Computed values

When Nb substituting for Zr in Hf2ZrIrAu2Al3 in Amm2 (1 in 4) is calculated with LDA, the density of states within about 0.4 eV of the Fermi energy is 0.550 states/eV per atom.
We ran HSE06 on Bi_Sn in HfCuSn in I4/mmm (site fraction 1/10) and found that its density of states within about 0.4 eV of the Fermi energy is 0.255 states/eV per atom.
When V_Rh× in Rh₂PtSn in P4/mmm (cell size N_atoms = 32) is calculated with HSE06, the density of states within about 0.4 eV of the Fermi energy is 0.527 states/eV per atom.
We ran HSE06 on Bi_V in V₃Co in Pm3̄n (site fraction 1/24) (remark: doubtful: the average over energy may be far from the value at the Fermi level itself, and can even change the other way) and found that its density of states within about 0.4 eV of the Fermi energy is 0.565 states/eV per atom.
We ran r2SCAN on L12 TiIr₃ in Pm3̄m and found that its density of states within about 0.4 eV of the Fermi energy is 0.705 states/eV per atom.
We ran MVS on Mo_Pt× in Mo₂RhPt in P4/mmm (cell size N_atoms = 32) and found that its density of states within about 0.4 eV of the Fermi energy is 0.730 states/eV per atom.
We ran HSEsol on S_Se (site 4 of 8) in WTiMo₂Se₈ in Cm (site fraction 1/16) and found that its density of states within about 0.4 eV of the Fermi energy is 0.209 states/eV per atom.
We ran HSE06 on a neutral Al-on-Au antisite in ZrAuAl2 in P4/mmm (32-atom cell) and found that its density of states within about 0.4 eV of the Fermi energy is 0.301 states/eV per atom.